DFT results

| Compound | Symmetry | Case | Functional | Calculated band gap [eV] |
|---|---|---|---|---|
| Li2ZnGe | F-43m | on the r2SCAN structure | G0W0 from HSE06 | 0.46 |